Simulation summary

SrPbWO6 (space group P312, #149) / GGA-PBEsol (remark: without LO-TO splitting) / highest optical phonon frequency at Γ: 751 1/cm
ordered GaTe0.25S0.75 (space group P3m1, #156), -1.5% biaxial strain in the (0001) plane / PET-MAD-S 1.6+D3(BJ) (machine-learned potential) / frequency of the lowest Γ-point optical mode (negative values denote imaginary frequencies): 21.85 1/cm